DFT results

Crystal	Case	Theory	Remark	Result
Bi in place of Ge or Si at the interface of NiSi0.5Ge0.5(010) on Si0.5Ge0.5(001)	0.81×10¹⁴ per cm²	r²SCAN	the reference site may not be converged; an idealized interface; this method failed its lab check	interfacial segregation energy relative to bulk Si0.5Ge0.5 -0.89 eV; interfacial segregation energy relative to bulk NiSi0.5Ge0.5 -1.11 eV
Pt dopant on the interfacial Co site of the CoSi2(001)/Si0.5Ge0.5(001) contact	areal density 1.62 × 10¹⁴ cm⁻²	HSE	the contact is strongly strained; an idealized interface; the same calculation in r2SCAN failed its lab check	interfacial segregation energy relative to bulk CoSi2 0.23 eV